Simulation summary

cubic SnGa2 (Fd-3m, no. 227); r2SCAN; calculated band-gap energy (incl. SOC) 0.00 eV
ThCd2Pb (P4/mmm); r2SCAN; calculated band-gap energy (incl. SOC) 0.00 eV